SrRh$_3$Sn$_2$ (space group P6/mmm) / r²SCAN / density of states at the Fermi energy: 0.34 per eV per atom
Pt6Cu5 (space group P1) / r²SCAN / mean net atomic charge of Pt from Bader analysis: -0.27 e / mean net atomic charge of Cu from Bader analysis: 0.33 e
La$_4$FeRu$_3$As$_4$O$_4$ (space group P$\bar{4}$2m) / HSE06 / calculated bandgap: 0.00 eV
YInTeS (space group R3m) / r2SCAN+rVV10 / Y 4d orbital occupancy per atom: 1.8 / In 5s orbital occupancy per atom: 1.8 / centroid of the occupied In 5s PDOS (E$_{VBM}$ = 0): -3.98 eV / In 5p orbital occupancy per atom: 1.1 / Te 5s orbital occupancy per atom: 1.7 / centroid of the occupied Te 5s PDOS (E$_{VBM}$ = 0): -11.47 eV
Hf$_2$Pd$_2$AlSb (space group I$\bar{4}$2d) / r²SCAN / r2SCAN-calculated gap in the absence of spin-orbit effects: 0.58 eV
TiMn (space group Pm-3m) / r²SCAN / elastic stiffness C11: 173 GPa / elastic stiffness C12: 40.7 GPa / elastic stiffness C44: 48.4 GPa
TaVP (space group Pnma) / r²SCAN / mean net atomic charge of Ta from Bader analysis: 1.01 e / mean net atomic charge of V from Bader analysis: 0.79 e / mean net atomic charge of P from Bader analysis: -1.80 e
ZrFe$_4$B$_2$ (space group P4$_2$/mnm) / r²SCAN / shear modulus μ: 110 GPa / Young's modulus (Y): 275 GPa / Poisson's ratio ν: 0.25 / crystallographic density D$_x$: 7.24 g/cc / B: 185 GPa / elastic anisotropy index Aᵁ: 0.25
Cs$_4$AuBr$_7$ (space group C2/m) / r2SCAN+rVV10 / PDOS(E$_F$) of gold 5d orbitals per eV per atom of Au: 0.27 / PDOS(E$_F$) of bromine 4p orbitals per eV per atom of Br: 0.093
ScZrGa$_2$ (space group Amm2) / r²SCAN / elastic stiffness C44: 57.4 GPa / elastic stiffness C55: 49.0 GPa / elastic stiffness C66: 115 GPa
MnPd5In4 (space group P4/mmm) / r²SCAN / calculated bandgap: 0.00 eV
ZrTe$_6$Cl$_6$ (space group Pbcm) / r2SCAN+rVV10 / c-axis hole mass m$_h$,c: 0.91 m₀ / effective hole mass parallel to a: 4.9 m₀ / hole effective mass along the b axis: 20 m₀
LaInAl (space group Immm) / r²SCAN / elastic stiffness C44: 44.7 GPa / elastic stiffness C55: 50.4 GPa / elastic stiffness C66: 44.6 GPa
Hf$_3$Al$_3$C (space group Fd$\bar{3}$m) / r²SCAN / PDOS(E$_F$) of hafnium 5d orbitals per eV per atom of Hf: 1.06 / PDOS(E$_F$) of aluminum 3p orbitals per eV per atom of Al: 0.27 / PDOS(E$_F$) of carbon 2p orbitals per eV per atom of C: 0.18
Zr6Fe2N (space group P21/c) / r²SCAN / PDOS(E$_F$) of zirconium 4d orbitals per eV per atom of Zr: 0.67 / PDOS(E$_F$) of iron 3d orbitals per eV per atom of Fe: 0.61 / PDOS(E$_F$) of nitrogen 2p orbitals per eV per atom of N: 0.056
Sr$_2$PdPt (space group Fm$\bar{3}$m) / r²SCAN / formation enthalpy: -0.68 eV per atom
TlPb$_2$TaO$_6$ (space group C2/m) / r²SCAN / E above hull: 65 meV per atom / cohesive energy (E$_{coh}$): 5.05 eV per atom / crystallographic density D$_x$: 10.42 g/cc / energy of formation including the spin-orbit interaction: -1.698 eV per atom
CoAl$_2$TeO$_8$ (space group Cmmm) / r2SCAN+U / electron band mass: 2.90 m₀
Tl2Nb6VCl18 (space group R-3) / r2SCAN+U / first-neighbor distance r(Nb–Cl): 2.45 Å / first-neighbor distance r(V–Cl): 2.56 Å / first-neighbor distance r(Tl–Cl): 3.44 Å
NaIn(AsO$_4$)F (space group C2/c) / r²SCAN / electron effective mass along b: 0.40 m₀ / conduction-band effective mass at 12° from [101]: 0.42 m₀ / conduction-band effective mass at 5° from [10$\bar{1}$]: 0.46 m₀
Sr$_3$(AsO$_4$)$_2$ (space group P2$_1$/c) / r²SCAN / m$_h$ at 5° to the (001) plane normal: 23 m₀ / hole effective mass along the b axis: 24 m₀ / effective hole mass along a direction 5° from the a axis: 42 m₀
Sr$_2$PtGaN (space group P2$_1$/m) / r²SCAN / bare plasma frequency ω$_{pl}$: 2.91 eV / Fermi velocity v$_F$ (rms): 4.93 ×10⁵ m/s / resistivity–mean free path product (ρλ): 32.0 ×10⁻¹⁶ Ω m² / minimum plasma frequency: 1.79 eV / plasma frequency along the direction where it is highest: 4.21 eV / figure of merit ρλ along the optimal transport axis: 18.0 ×10⁻¹⁶ Ω m²
Yb$_2$(C$_3$H$_2$O$_6$)$_3$·6H$_2$O (space group R32) / r2SCAN+rVV10 shifted to the HSE06 gap / n$_{⊥c}$ (λ = 589 nm): 1.53 / refractive index at 589 nm for light polarized along c: 1.49
CuAlSi (space group F-43m) / r²SCAN / ε′(633 nm): 20 / optical dielectric constant (imaginary part, 633 nm): 18
BiU3O4 (space group P4/mmm) / HSE06 / size of the largest magnetic moment inside any uranium atomic sphere: 2.15 μB / size of the largest magnetic moment inside any bismuth atomic sphere: 0.14 μB
VFeB$_4$ (space group P6/mmm) / r²SCAN / mean net atomic charge of V from Bader analysis: 1.35 e / mean net atomic charge of Fe from Bader analysis: 0.78 e / mean net atomic charge of B from Bader analysis: -0.53 e
Ba$_6$PtAu$_2$In (space group R3) / r²SCAN / bare plasma frequency ω$_{pl}$: 1.49 eV / Fermi velocity v$_F$ (rms): 2.39 ×10⁵ m/s / resistivity–mean free path product (ρλ): 55.4 ×10⁻¹⁶ Ω m² / minimum plasma frequency: 1.49 eV / plasma frequency along the direction where it is highest: 1.50 eV / figure of merit ρλ along the optimal transport axis: 53.3 ×10⁻¹⁶ Ω m²
LiBiSnCl6 (space group P-31c) / r2SCAN+rVV10 shifted to the HSE06 gap / E$_{onset}$ (direct absorption, α = 1/μm): 3.37 eV / calculated excess of the optical onset over the energy gap: 0.02 eV / E$_{onset}$ (direct absorption, α = 10/μm): 3.74 eV / direct-transition absorption coefficient α(589 nm): 0.00 per μm / photovoltaic efficiency limit of a 0.5 μm film from direct optical transitions: 1.8 %
Y$_5$MgRu$_4$ (space group P4/mmm) / r²SCAN / resistivity–mean free path product along the worst axis: 12.9 ×10⁻¹⁶ Ω m²
Cs$_2$PaS$_3$ (space group C2/m) / HSE06 / calculated bandgap: 2.41 eV
LaRh$_2$As (space group Cmcm) / r²SCAN / 400–700 nm absorption cross section per volume of a sphere in water in the small-particle limit: 13 μm²/μm³ / 700–1350 nm absorption cross section per volume of a sphere in water in the small-particle limit: 5.0 μm²/μm³
La2Ir4InSb3 (space group P-4m2) / r²SCAN / density of states at the Fermi energy: 0.60 per eV per atom